First-principles data

crystal	space group	theory	lowest q = 0 optical phonon frequency ν_opt (minus sign if imaginary) [cm⁻¹]	average lattice thermal conductivity at 300 K [W/(m K)]	lattice thermal conductivity perpendicular to the c axis at 300 K [W/(m K)]	lattice thermal conductivity κ_L along c at 300 K [W/(m K)]	direction-averaged lattice contribution to the thermal conductivity at 300 K with every element isotopically pure [W/(m K)]
trigonal gallium aluminum phosphide (GaAl2P3)	P3m1, #156	PBEsol	78.54	45.83	51.62	34.26	46.88